amorphous InGaZnO4 of low density (5.53 g/cm³), O atom (bonded to 2 In and 2 Zn; 3.62 Å from the defect) at an O vacancy holding one H (charge +1; as H on metal; the missing O was bonded to 1 Ga and 2 Zn; nearest metals Ga at 1.7 Å, Zn at 1.8 Å, Zn at 2.4 Å, Zn at 3.3 Å and Zn at 3.4 Å) / r²SCAN (remark: such values missed their lab check; a learned potential made the glass) / quadrupole coupling C_Q of ¹⁷O 1.17 MHz / field-gradient asymmetry η 0.47